DFT results

TASK run on interstitial H near the interface of GeO2 on Ge(110), 7.7 Å into the Ge from interface 1, bonded to 2 Ge at charge +1, bonded to 1 Ge at charge -1 (remark: one site in one model; a metastable level in HSE06; the same calculation in HSE06 missed its lab check) finished: (+1/0) charge transition level above the Ge VBM = 0.52 eV
HISS run on an O vacancy with added N near the interface of Al2O3 on Ge(001), 0.4 Å into the amorphous Al2O3 from interface 1, the upper (001) face of Ge against Al2O3 (remark: one site in one model; the same calculation in HSE06 missed its lab check) finished: (+1/0) charge transition level above the Ge VBM = 0.03 eV, (0/-1) charge transition level above the Ge VBM = 0.31 eV
HSE06 run on N incorporated in place of trivalent Ge (bonded to three Ge) near the interface of the SiO₂/Ge(001) stack, at a depth of 1.0 Å in the Ge from interface 2 (remark: one site in one model; one charge is only metastable; this method missed its lab check) finished: (0/-1) charge transition level above the Ge VBM = 0.70 eV, (-1/-2) charge transition level above the Ge VBM = 0.85 eV
HSE06 run on oxygen vacancy (V_O) in the vicinity of the HfO₂/Ge(001) interface, 0.4 Å from the upper (001) face of Ge, interface 1, into amorphous HfO₂ (remark: one site in one model; one charge is only metastable; includes a wider rearrangement of the stack; this method missed its lab check) finished: (0/-1) charge transition level above the Ge VBM = 1.04 eV
TASK run on near-interface Ge vacancy in pseudomorphic Ge on Si(001), depth 2.2 Å in Ge (interface 1), site coordinated by 4 Ge (remark: one site in one model; the same calculation in HSE06 missed its lab check) finished: (-1/-2) charge transition level above the Ge VBM = 0.24 eV